HfNb2Si3Ge3 (C2) by AM05 => density of states within about 0.2 eV of the Fermi level 0.239 states/eV per atom
rock-salt TaC by GW (G0W0 from PBEsol) => density of states within about 0.2 eV of the Fermi level 0.292 states/eV per atom, mean Fermi velocity 10.36 10⁵ m/s
cubic BaFeO3 (Pm-3m, cubic) by PBEsol => density of states within about 0.2 eV of the Fermi level 0.223 states/eV per atom, spin polarisation near the Fermi level -18.04 %, largest spin moment on one atom 2.714 μB
Co1 Ni5 (P-62m, hexagonal) by r²SCAN => density of states within about 0.2 eV of the Fermi level 1.342 states/eV per atom, spin polarisation near the Fermi level -78.50 %, largest spin moment on one atom 2.029 μB
Fe1 Ni4 (I4/m, tetragonal) by HSE12 => density of states within about 0.2 eV of the Fermi level 0.273 states/eV per atom, spin polarisation near the Fermi level -33.55 %, largest spin moment on one atom 3.481 μB
Se1 Sn2 Te1 (P4/mmm, tetragonal), cell parameters taken from Ge2SeTe by WC => density of states within about 0.2 eV of the Fermi level 0.149 states/eV per atom
Co1 Ni1 Pb2 Zr2 (P-4m2, tetragonal) by PBEsol => density of states within about 0.2 eV of the Fermi level 1.047 states/eV per atom, spin polarisation near the Fermi level -34.34 %, shear modulus (Hill average) 49.98 GPa, Young's modulus (Hill average) 132.2 GPa, elastic constant C11 186.5 GPa, elastic constant C12 109.8 GPa
Cu1 Hf5 Mn4 (P4/mmm, tetragonal) by SOGGA => density of states within about 0.2 eV of the Fermi level 1.222 states/eV per atom, largest spin moment on one atom 0.000 μB